First-principles data

With hybrid DFT (HSE06), we obtain for Ba3IrO6 in C2/m a formation energy of -2.0 eV per atom.
Calculations on CaTl2As2 in P63/mmc with PET-OMat-S (machine-learned potential) yield a shear modulus (Hill average) of 19.24 GPa, a Young's modulus (Hill average) of 48.84 GPa, an elastic constant C11 of 65.59 GPa, an elastic constant C12 of 18.34 GPa, an elastic constant C13 of 22.45 GPa and an elastic constant C33 of 59.94 GPa.
Calculations on WPt2Co in Cmcm (at 4 GPa) with hybrid DFT (HSE06) yield a density of states within about 0.2 eV of the Fermi level of 0.408 states/eV per atom, a spin polarisation near the Fermi level of -6.50 % and a largest spin moment on one atom of 2.278 μB.
Experimentally, Ti0.5Nb0.5 (alloy, Im-3m) has a Debye temperature of 236 K (calorimetric, read from smoothed curve through measured data, low-temperature specific heat). With DFT (PBEsol), we obtain for TiNb in Pmmn an elastic Debye temperature of 196.1 K.
With DFT (PBEsol), we obtain for AuZnGa2 in Cmcm a lowest optical phonon at the zone centre (negative if imaginary) of 49.93 cm⁻¹.
With PET-OMat-S (machine-learned potential), we obtain for K2ZnSe2 in Ibam a volume of 31 Å³ per atom.
Calculations on L12 ScIr3 with rSCAN yield a volume of 15 Å³ per atom.
With WC, we obtain for Nb4Co3 in P6/mmm a density of states within about 0.2 eV of the Fermi level of 0.976 states/eV per atom.